When In-doped polar orthorhombic HfO₂ (Pca2₁) with In on 6.25% of cation sites and charge-compensating vacancies on 1.56% of O sites (film orientation (001), biaxial strain 0%, one Hf₃₀In₂O₆₃ SQS, switching path: uniform, polar ↔ spacer layer swap) is calculated with r2SCAN+rVV10, the average anion displacement relative to the cations is 0.546 Å and the path-averaged Z* per anion is -1.94 e. When polar orthorhombic (Pca21) Hf0.75Zr0.25O2 with Ge on 3.12% of the cation sites (stress-free, one quasi-random Hf23Zr8GeO64 cell, uniform polarization reversal with the polar and spacer layers swapping roles) is calculated with r2SCAN+rVV10, the average anion displacement relative to the cations is 0.532 Å and the path-averaged Z* per anion is -1.94 e. We ran r2SCAN+rVV10 on wurtzite ZnO with Se on 2.08% of the anion sites (stress-free, Zn48O47Se cell, uniform polarization reversal through the layered hexagonal structure) and found that its average anion displacement relative to the cations is 1.259 Å and its path-averaged Z* per anion is -1.99 e. When the polar o-phase of Hf₀.₅Zr₀.₅O₂ (Pca2₁) ((011) epitaxial film, biaxial strain of +1%, alloy modelled by one Hf₁₆Zr₁₆O₆₄ SQS, spatially uniform switching by oxygen transit through the metal planes, via Pbcm) is calculated with r2SCAN+rVV10, the average anion displacement relative to the cations is 0.711 Å and the path-averaged Z* per anion is -2.04 e. We ran r2SCAN+rVV10 on Zn₀.₆₇Mg₀.₃₃O (wurtzite), In content 8.33% of cation sites, compensating cation vacancies 4.17% of cation sites (stress-free, one Zn₂₆Mg₁₆In₄O₄₈ SQS, homogeneous ferroelectric reversal along the path through the layered-hexagonal nonpolar reference) and found that its average anion displacement relative to the cations is 0.861 Å and its path-averaged Z* per anion is -2.04 e. When polar orthorhombic (Pca21) HfO2 with Sc on 6.25% of the cation sites and compensating vacancies on 1.56% of the O sites ((111) film at +3% biaxial strain, one quasi-random Hf30Sc2O63 cell, uniform polarization reversal with oxygen crossing the cation planes, through Pbcm) is calculated with r2SCAN+rVV10, the average anion displacement relative to the cations is 0.791 Å and the path-averaged Z* per anion is -2.03 e. We ran r2SCAN+rVV10 on Y-doped polar orthorhombic Hf₀.₅Zr₀.₅O₂ (Pca2₁) with Y on 12.5% of cation sites and charge-compensating vacancies on 3.12% of O sites (film orientation (001), biaxial strain +2%, one Hf₁₄Zr₁₄Y₄O₆₂ SQS, switching path: uniform, polar ↔ spacer layer swap) and found that its average anion displacement relative to the cations is 0.408 Å and its path-averaged Z* per anion is -1.90 e.